Calculated properties

At the r2SCAN+rVV10 level, NbVCTe2 (space group P3m1) shows a layer thickness between outermost nuclei of 6.08 Å, a layer strain when freed of 0.0 %, a layer spacing in the crystal of 9.67 Å and a shortest contact between layers of 4.08 Å.